DFT results

- reaction Ru(C2H5)Cp(CO)2* → Ru(cyclo[CCHCHCHCH])(C2H5)(CO)2* + H* on Ru(0001) precovered with 7.5 CO per nm², supercell area of 1.59 nm²: rev-vdW-DF2 r(C···H) of the scissile bond in the transition structure 1.52 Å, absolute value of the transition-state imaginary frequency, frozen slab 909 cm⁻¹, q_Bader(ads) at the TS -0.69 e, E_ZPE(TS) − E_ZPE(IS) -0.14 eV
- surface step CC(O)CCHO* + O* → CC(O)CCO* + OH* on the (100) face of iridium: rev-vdW-DF2 (remark: a much lower path may exist) r(C···H) of the scissile bond in the transition structure 1.25 Å, H-O separation at the saddle point for the nascent bond 1.30 Å, absolute value of the transition-state imaginary frequency, frozen slab 641 cm⁻¹, q_Bader(ads) at the TS -1.11 e, E_ZPE(TS) − E_ZPE(IS) -0.15 eV
- the reaction HCHO* → HCO* + H* on Al/Cu-terminated θ-CuAl2(101): rev-vdW-DF2 r(C···H) of the scissile bond in the transition structure 1.73 Å, absolute value of the transition-state imaginary frequency, frozen slab 840 cm⁻¹, q_Bader(ads) at the TS -1.52 e, E_ZPE(TS) − E_ZPE(IS) -0.17 eV
- MoSi2(110) surface step CCHCHCHCHC(a) → CCHCHCCHC(a) + H(a) (tetragonal phase, Mo/Si-terminated): rev-vdW-DF2 (remark: the barrier may be too low, as DFT didn't follow the whole path) r(C···H) of the scissile bond in the transition structure 1.58 Å, absolute value of the transition-state imaginary frequency, frozen slab 717 cm⁻¹, q_Bader(ads) at the TS -3.75 e, E_ZPE(TS) − E_ZPE(IS) -0.16 eV